First-principles data

[r2SCAN] rhombohedral ZrNbN₃ (R-3, #148): volume = 12.2 Å³/atom
[HSE06] monoclinic B₂O₂NH (Cc, #9): volume = 6.4 Å³/atom
[r2SCAN] monoclinic Cs₃CuRhO₅ (C2/m, #12): density = 4.37 g/cm³, energy above competing phases = -3 meV/atom, cohesive energy = 3.75 eV/atom
[r2SCAN] tetragonal K₂HgF₂ (P4/nmm, #129): energy of formation = -2.29 eV/atom
[r2SCAN] tetragonal AlBN₂ (I-42d, #122): density = 3.43 g/cm³, energy above competing phases = 275 meV/atom, cohesive energy = 6.07 eV/atom
[r2SCAN] tetragonal Na₂Au (I4/mcm, #140): density = 5.39 g/cm³, energy above competing phases = -29 meV/atom, cohesive energy = 2.14 eV/atom, states at Fermi level = 0.29 per eV per atom
[r2SCAN] MgGa2O(BO3)2 (R32): energy of formation = -2.42 eV/atom
[LDA] LiSb3O8 (P2): density = 6.37 g/cm³